DFT results

VTa3O10 (P1, triclinic) by vdW-DF (remark: doubtful: it includes the strain energy of another functional's geometry) -> enthalpy of mixing ΔH_mix from the C2/c end members Ta2O5 and V2O5 15.11 meV per atom